First-principles data

When a 2D sheet of CoFCl is calculated with HSE, the electron affinity χ is 4.18 eV.

We ran r²SCAN on Co5PdNi6 (010) in #65 (5.2 Å thin film) and found that its calculated band gap E_g is 0.00 eV.